{"formula": "tetragonal CeCu2Ge2", "sg": "I4/mmm, No. 139", "case": "(100) slab, film 4.1 angstroms in thickness", "xc": "PBEsol", "E_vac − E_F [eV]": 4.04}
{"formula": "monoclinic SnMoS4", "sg": "Cm, No. 8", "case": "isolated sheet, N = 2 layers", "xc": "LDA", "E_vac − E_F [eV]": 6.06}